formula	case	functional	spin multiplicity of the ground state
gaseous PdBr2⁺	rearranged, cation of: palladium dibromide	ωB97M-V//ωB97X-D3(BJ)	2
gaseous W(NMe2)	name: (dimethylamido)tungsten	ωB97M-V//ωB97X-D3(BJ)	4
gaseous FeCpCl	name: chloro(cyclopentadienyl)iron	ωB97M-V//ωB97X-D3(BJ)	5
gaseous CrCl3⁻	anion of: chromium trichloride	ωB97M-V//ωB97X-D3(BJ)	5